Computed values

Crystal, Case, Functional, Remark, NQCC C_Q for ¹⁷O [MHz]
low-density amorphous InGaZnO4 (4.75 g/cm³), "O atom (bonded to 2 Ga and 1 Zn at 1.83 to 2.01 Å), sample 6, generated by quenching, no defect introduced", r2SCAN with semicore states, such values missed their lab check; a learned potential made the glass, 5.86